Computed values

Calculations on Zr3ScAu4 (I4mm) with revTPSS (remark: doubtful: it includes the strain energy of another functional's geometry) yield an energy of mixing from ZrAu and ScAu in the P4/nmm structure of 7.073 meV/atom.

Calculations on ZrScAu2 (P4mm, #99) with HSE06 (remark: doubtful: the cell and its end members may not have kept one structure) yield an energy of mixing from ZrAu and ScAu in the P4/nmm structure of 65.12 meV/atom.

Calculations on ZrSc3Au4 (I4mm, #107) with MACE-MPA-0 (machine-learned potential) (remark: doubtful: the cell and its end members may not have kept one structure) yield an energy of mixing from ZrAu and ScAu in the P4/nmm structure of 23.45 meV/atom.